Computed values

compound, space group, theory, remark, net magnetic moment [μB per atom]
Y3PdSn3, C2/m, DFT (r2SCAN), -, 0.00
Au3In20VSe32, Cm, r2SCAN+rVV10, the magnetic order is undecided, 0.05
Pd72GeSi23, P1, DFT (r2SCAN), -, 0.00
half-Heusler ZrPdSn, -, DFT (r2SCAN), -, 0.00